P4S9 (P21/c, no. 14)
functional: HSE06+D3(BJ)
remark: doubtful: the k-points may have missed a band edge, or a crossing of bands
mean electron effective mass: 1.26 m_e

C4H2N4S4 (C2/c), at 4.5 GPa
functional: rVV10
remark: doubtful: two programs disagree under rVV10
mean electron effective mass: 2.03 m_e

ordered SnS0.5Se1.5 (Cm, no. 8)
functional: r2SCAN+rVV10
mean electron effective mass: 0.55 m_e

PtSn2ZrS8 (P3m1, no. 156), ε = +3% along [1-100], all other strain components zero
functional: rev-vdW-DF2
remark: doubtful
mean electron effective mass: 0.59 m_e

CBr3F3Si (C2/m, no. 12)
functional: HSE06+D3
mean electron effective mass: 1.48 m_e

Sn3As4 (P-43m, no. 215), under 1 GPa
functional: PBEsol+D3
mean electron effective mass: 0.24 m_e

MgGeO3 (P21/m), -3% uniaxial strain along [010]
functional: rev-vdW-DF2
mean electron effective mass: 0.37 m_e

ordered Sn0.2Si0.8C (Cm, no. 8)
functional: DFT-r2SCAN
mean electron effective mass: 0.29 m_e

Al2InAs3 (Imm2, no. 44), ε = +2% along [001], all other strain components zero
functional: DFT (LDA)
mean electron effective mass: 0.07 m_e

ScY3Ca2O8 (Cm, no. 8)
functional: DFT-PBEsol
mean electron effective mass: 0.85 m_e

Mg2BaP2O8 (P-3, no. 147), ε_biax = -3% in the (0001) plane
functional: rSCAN
mean electron effective mass: 0.52 m_e

SnCl3Br (Pmn21, no. 31)
functional: rev-vdW-DF2
mean electron effective mass: 0.77 m_e